ThWB4 (Cmmm): calculated and measured properties

Density: calculated: r²SCAN+rVV10 11.23 g/cm³; DFT (r2SCAN) 11.18 g/cm³ | experiment: 11.25 g/cm³ (X-ray density, X-ray diffraction)